Simulation summary

According to r2SCAN on r2SCAN+rVV10 geometries, a surface Mg atom (bonded to 5 O, and to N of the adsorbate; 0.1 Å above the adsorbate-free surface's top heavy atom) beside intact adsorbed HNMe2 on clean MgO(100) slab (coverage 0.71 per nm²) has a Bader charge of Mg (ground state) of 1.68 e and a Bader charge of Mg (with the core hole, counting its charge) of 2.27 e.